Calculated properties

At the HSE06 level, Hf(Mg) in normal spinel magnesium aluminate shows a shortest Hf–O bond length, q = +2 of 1.94 Å, an off-center displacement of Hf (charge state +2) of 0.00 Å, a shortest Hf–O bond length, q = +1 of 1.94 Å, an off-center displacement of Hf (charge state +1) of 0.22 Å, a shortest Hf–O bond length, q = 0 of 1.92 Å and an off-center displacement of Hf (charge state 0) of 0.32 Å. According to HSE06, Hf(Ba) in rhombohedral barium titanate (R3m) (remark: this charge state isn't settled) has a shortest Hf–O bond length, q = +2 of 2.02 Å, an off-center displacement of Hf (charge state +2) of 0.89 Å, a shortest Hf–O bond length, q = +1 of 2.01 Å and an off-center displacement of Hf (charge state +1) of 0.88 Å. According to r2SCAN, Hf(Pb) in tetragonal perovskite lead titanate has a shortest Hf–O bond length, q = +2 of 2.15 Å, an off-center displacement of Hf (charge state +2) of 0.29 Å, a shortest Hf–O bond length, q = +1 of 2.16 Å and an off-center displacement of Hf (charge state +1) of 0.28 Å. At the HSE06 level, Hf on Ta's site in ferroelectric LiTaO3 (R3c) shows a shortest Hf–O bond length, q = +3 of 1.92 Å, an off-center displacement of Hf (charge state +3) of 0.34 Å, a shortest Hf–O bond length, q = -1 of 2.01 Å and an off-center displacement of Hf (charge state -1) of 0.01 Å. According to DD-RSH-CAM, Hf(La) in A-lanthanum oxide (remark: this charge state isn't settled) has a shortest Hf–O bond length, q = +1 of 2.13 Å, an off-center displacement of Hf (charge state +1) of 0.23 Å, a shortest Hf–O bond length, q = -1 of 2.03 Å and an off-center displacement of Hf (charge state -1) of 0.70 Å. According to DD-RSH-CAM, Hf(Y) in cubic yttrium oxide (Ia-3) (Wyckoff position 24d, coordinated by 6 O at an average distance of 2.28 Å) (remark: this charge state isn't settled) has a shortest Hf–O bond length, q = +1 of 2.10 Å, an off-center displacement of Hf (charge state +1) of 0.03 Å, a shortest Hf–O bond length, q = -1 of 2.08 Å and an off-center displacement of Hf (charge state -1) of 0.43 Å. At the r2SCAN level, Hf on Nb's site in B-Nb2O5 (C2/c) (remark: this charge state isn't settled) shows a shortest Hf–O bond length, q = +1 of 1.94 Å and an off-center displacement of Hf (charge state +1) of 0.19 Å. At the DD-RSH-CAM level, Hf(Si) in sinoite (disilicon dinitride oxide) shows a shortest Hf–O bond length, q = +1 of 1.95 Å, an off-center displacement of Hf (charge state +1) of 0.26 Å, a shortest Hf–O bond length, q = 0 of 1.90 Å, an off-center displacement of Hf (charge state 0) of 0.20 Å, a shortest Hf–O bond length, q = -2 of 2.02 Å and an off-center displacement of Hf (charge state -2) of 0.48 Å. According to DD-RSH-CAM, Hf on Y's site in YAG (Y3Al5O12) (Ia-3d) has a shortest Hf–O bond length, q = +1 of 2.18 Å, an off-center displacement of Hf (charge state +1) of 0.01 Å, a shortest Hf–O bond length, q = 0 of 2.25 Å, an off-center displacement of Hf (charge state 0) of 0.01 Å, a shortest Hf–O bond length, q = -1 of 2.19 Å and an off-center displacement of Hf (charge state -1) of 0.27 Å. At the DD-RSH-CAM level, Hf on Sn's site in rutile SnO2 (P42/mnm) (remark: this charge state isn't settled) shows a shortest Hf–O bond length, q = +2 of 1.96 Å, an off-center displacement of Hf (charge state +2) of 0.34 Å, a shortest Hf–O bond length, q = +1 of 1.98 Å, an off-center displacement of Hf (charge state +1) of 0.19 Å, a shortest Hf–O bond length, q = 0 of 2.09 Å and an off-center displacement of Hf (charge state 0) of 0.00 Å. At the DD-RSH-CAM level, Hf(Ti) in rutile (titanium dioxide) (remark: this charge state isn't settled) shows a shortest Hf–O bond length, q = +2 of 1.95 Å, an off-center displacement of Hf (charge state +2) of 0.37 Å, a shortest Hf–O bond length, q = 0 of 2.06 Å and an off-center displacement of Hf (charge state 0) of 0.00 Å. At the DD-RSH-CAM level, Hf(Zr) in monoclinic zirconia (P2_1/c) (remark: this charge state isn't settled) shows a shortest Hf–O bond length, q = +2 of 2.05 Å, an off-center displacement of Hf (charge state +2) of 0.23 Å, a shortest Hf–O bond length, q = 0 of 2.05 Å and an off-center displacement of Hf (charge state 0) of 0.00 Å. At the DD-RSH-CAM level, Hf(Zn) in zinc orthostannate (P4_122) (site 4a, first coordination shell 6 × O, average site–O distance 2.13 Å) shows a shortest Hf–O bond length, q = +2 of 2.02 Å and an off-center displacement of Hf (charge state +2) of 0.04 Å. At the r2SCAN level, Hf(Zr) in zirconium silicate (I4_1/amd) (remark: this charge state isn't settled) shows a shortest Hf–O bond length, q = +1 of 2.08 Å and an off-center displacement of Hf (charge state +1) of 0.06 Å. According to DD-RSH-CAM, Hf(W) in tungsten trioxide (P2_1/c) (remark: this charge state isn't settled) has a shortest Hf–O bond length, q = +2 of 1.90 Å, an off-center displacement of Hf (charge state +2) of 0.64 Å, a shortest Hf–O bond length, q = +1 of 1.91 Å, an off-center displacement of Hf (charge state +1) of 0.46 Å, a shortest Hf–O bond length, q = -2 of 1.93 Å and an off-center displacement of Hf (charge state -2) of 0.08 Å. According to DD-RSH-CAM, Hf on Nb's site in ferroelectric LiNbO3 (R3c) has a shortest Hf–O bond length, q = +3 of 1.92 Å, an off-center displacement of Hf (charge state +3) of 0.36 Å, a shortest Hf–O bond length, q = -1 of 2.00 Å and an off-center displacement of Hf (charge state -1) of 0.05 Å.